At the HSE06, with a core hole and no reference level, Zr<sub>3</sub>Ce<sub>5</sub>O<sub>16</sub> [C222] shows an average O 1s core-electron binding energy (CEBE) computed with a core hole in HSE06 of 525.97 eV.
At the DFT (r2SCAN) level, Zr<sub>2</sub>Y<sub>3</sub>N<sub>4</sub> [C2/m] shows a width of the photon-energy range with indefinite permittivity of 0.00 eV, a CIELAB chroma C*<sub>ab</sub> of 14, a CIELAB lightness of 70, a colour coordinate a* of -3, a colour coordinate b* of 14 and a plasma energy (minimum over polarisation directions) of 2.30 eV.
At the r2SCANh level, Ca4Ta2O9 [P-3c1] shows a magnetization M of 0.00 μB/atom.
According to Boltzmann equation in r2SCAN, Mg6CdZnO8 [P4/mmm] has a ratio of κ<sub>L</sub> in the most conductive direction to that in the least conductive at 300 K (Boltzmann transport, r²SCAN) of 1.09, a r2SCAN phonon thermal conductivity κ<sub>ph</sub> in the direction of poorest heat conduction at 300 K of 10.7 W/mK, an average phonon linewidth-to-frequency ratio at 300 K from the Boltzmann transport equation with r2SCAN of 2.17 % and a direction-averaged lattice contribution to the thermal conductivity at 300 K from Boltzmann transport theory at the r2SCAN level of 11.34 W/mK.
According to a photodiode's simulation (drift-diffusion, with HSE06's gap and AMSET on r2SCAN's bands), MoPb<sub>3</sub>O<sub>6</sub> [C2/c] (remark: for evenly absorbed light, since the calculation absorbs none) has a PD bandwidth of 1.95 GHz and a J<sub>sat</sub> of 2539.1 A/cm².
At the hybrid DFT (HSE06) level, MgTeO4 [P2/c] shows a magnetization M of 0.00 μB/atom.
According to r2SCAN+U, BiV5O10 [P1] has a formation energy per atom of -2.34 eV/atom.
According to G0W0 with the Bethe-Salpeter equation (from r2SCAN), LiYS2 [R-3m] (remark: estimated for the indirect exciton, with the direct one at 4.24 eV) has a calculated G0W0+BSE optical gap of 3.16 eV.